[r2SCAN+rVV10] freestanding (011)-oriented ZrO2 thin film 12 cation layers thick, cut from the ferroelectric orthorhombic Pca2_1 phase, polar axis c, with 1 × (OH⁻ added on the positive face and H⁺ added on the negative face) per 38 Å² cell (remark: not checked against measurements): polar displacement ratio u_mid/u_bulk (mid-film component along u_bulk) = 104 %, in-plane polar displacement of cations relative to anions at the film centre (magnitude) = 0.207 Å, polar displacement of cations relative to anions at the film center, toward the positive surface = 0.220 Å
[r2SCAN+rVV10] free-standing (010)-oriented film of polar orthorhombic HfO2 (Pmn21, 8 cation layers thick), indexed on a 3.4 × 5.1 × 3.8 Å cell, bare (remark: not checked against measurements; it may have no barrier to the lower form; only metastable): polar displacement ratio u_mid/u_bulk (mid-film component along u_bulk) = 59 %, in-plane polar displacement of cations relative to anions at the film centre (magnitude) = 0.186 Å, magnitude of the out-of-plane cation–anion polar displacement at the film center = 0.002 Å
[r2SCAN+rVV10] freestanding (101)-oriented Hf0.5Zr0.5O2 thin film 12 cation layers thick, cut from the ferroelectric orthorhombic Pca2_1 phase, polar axis c, Hf and Zr in alternate planes, with 1 × (OH⁻ added on the positive face and H⁺ added on the negative face) per 37 Å² cell (remark: not checked against measurements): polar displacement ratio u_mid/u_bulk (mid-film component along u_bulk) = 108 %, in-plane polar displacement of cations relative to anions at the film centre (magnitude) = 0.220 Å, polar displacement of cations relative to anions at the film center, toward the positive surface = 0.220 Å